Computed values

Mo monomer at a close-packed step on Nb(110)
functional: transition-state theory on r2SCAN+rVV10 with PBEsol's prefactor
remark: this method missed its lab check on barriers; the adatom is metastable, as it's lower once it enters or rearranges the surface; the slab's magnetism may be an artefact
ledge-diffusion hop rate per path along the step bottom at 25 °C: 1.1e+06 s⁻¹
ledge-diffusion hop rate per path along the step bottom at 100 °C: 2.1e+07 s⁻¹
ledge-diffusion hop rate per path along the step bottom at 250 °C: 5.5e+08 s⁻¹
ledge-diffusion hop rate per path along the step bottom at 400 °C: 3.4e+09 s⁻¹

Bi monomer at a close-packed step on Ag(100)
functional: transition-state theory on RPBE with r2SCAN+rVV10's prefactor
remark: the same calculation in r2SCAN+rVV10 missed its lab check on barriers
ledge-diffusion hop rate per path along the step bottom at 25 °C: 2.6e+07 s⁻¹
ledge-diffusion hop rate per path along the step bottom at 100 °C: 2.4e+08 s⁻¹
ledge-diffusion hop rate per path along the step bottom at 250 °C: 3e+09 s⁻¹
ledge-diffusion hop rate per path along the step bottom at 400 °C: 1.2e+10 s⁻¹

Zr monomer at a close-packed step on Ta(110)
functional: transition-state theory on PBEsol
remark: the same calculation in r2SCAN+rVV10 missed its lab check on barriers
ledge-diffusion hop rate per path along the step bottom at 25 °C: 1.3e+07 s⁻¹
ledge-diffusion hop rate per path along the step bottom at 100 °C: 1.4e+08 s⁻¹
ledge-diffusion hop rate per path along the step bottom at 250 °C: 2.3e+09 s⁻¹
ledge-diffusion hop rate per path along the step bottom at 400 °C: 1e+10 s⁻¹

Cu monomer at a close-packed step on Pt(100)
functional: transition-state theory on RPBE with r2SCAN+rVV10's prefactor
remark: the same calculation in r2SCAN+rVV10 missed its lab check on barriers
ledge-diffusion hop rate per path along the step bottom at 25 °C: 30000 s⁻¹
ledge-diffusion hop rate per path along the step bottom at 100 °C: 1.4e+06 s⁻¹
ledge-diffusion hop rate per path along the step bottom at 250 °C: 1.1e+08 s⁻¹
ledge-diffusion hop rate per path along the step bottom at 400 °C: 1.2e+09 s⁻¹